Simulation summary

At the DFT-r2SCAN level, ScInO (space group #166) shows a ratio of the second-largest to the largest principal plasma energy of 1, a planar-surface αs of 39 %, a luminous transmittance in daylight (10 nm film) of 27 %, a LSPR quality factor −ε′/ε″ (λ = 633 nm) of 0.14, an optical reflectance for 633 nm light of 56 % and a variation of reflectance R with polarisation at 633 nm of 13 points.

According to DFT-r2SCAN, YSc6Se8 (space group P63mc) has a ratio of the second-largest to the largest principal plasma energy of 1, a planar-surface αs of 59 %, a luminous transmittance in daylight (10 nm film) of 78 %, a LSPR quality factor −ε′/ε″ (λ = 633 nm) of 0.09, an optical reflectance for 633 nm light of 29 % and a variation of reflectance R with polarisation at 633 nm of 10 points.